First-principles data

We ran DFT-PBE on InNaO [P4/mmm] (+2% biaxial strain in the (001) plane) and found that its density of electronic states g(E) within roughly 0.2 eV on either side of the Fermi level is 0.216 states/eV per atom and its average band velocity magnitude at EF is 5.702 10⁵ m/s.